Calculations on ZrV$_2$N$_4$ (Cmcm, orthorhombic) with SOGGA yield an electronic density of states near the Fermi level (within about 0.4 eV) of 0.539 states/eV per atom.
Calculations on TiRuCoGe (F$\bar{4}$3m, cubic) with PBEsol yield an electronic density of states near the Fermi level (within about 0.4 eV) of 0.617 states/eV per atom, a spin polarization near E$_F$ of 46.29 % and a maximum site-projected spin moment of 0.823 μB.
Calculations on the neutral point defect La$_\text{Ga}$ in La$_5$Ga$_2$Sn (I4/mcm, tetragonal) (32-atom cell) with r²SCAN yield an electronic density of states near the Fermi level (within about 0.4 eV) of 0.941 states/eV per atom.
Calculations on Nb$_4$Mo$_3$Fe (Pmmm, orthorhombic) with PBEsol yield an electronic density of states near the Fermi level (within about 0.4 eV) of 0.716 states/eV per atom, a spin polarization near E$_F$ of 6.98 % and a maximum site-projected spin moment of 0.559 μB.